| formula | space group | system | method | remark | result |
|---|---|---|---|---|---|
| Ba3Ge5 | Cmcm, #63 | Ge vacancy (V_Ge) diffusion, path: the easiest | r2SCAN on a learned potential's paths | - | migration energy barrier 1.98 eV |
| Ag3As0.75P0.25O4 | P-43n | random alloy | DFT-r2SCAN | The cell didn't keep the structure that is given, since the atoms of one kind of site moved 0.27 Å together, so its values are those of a distorted form | mixing enthalpy -1.2 meV/atom; Ω (regular solution model) -0.051 eV per shared site; theoretical density 6.57 g cm⁻³; relative volume deviation from Vegard's law 0.1 % |
| AgCuZnSnTe4 | I-4 | (001) surface, ending in 2 Te over ZnSn | r2SCAN+rVV10 | - | work function 4.83 eV |
| Hg2BeTe3 | Cmc2_1, #36 | Li_Hg, in the growth that favours it most | r2SCAN+rVV10 with HSE06 band edges | - | formation energy (E_F = E_g/2) -0.10 eV |